1. Ni4CuIn (space group F-43m), neutral Va_In defect, vs. pure elements, 24 atoms/cell: SevenNet-0 (machine-learned potential) (remark: not the ground state) defect formation energy 2.58 eV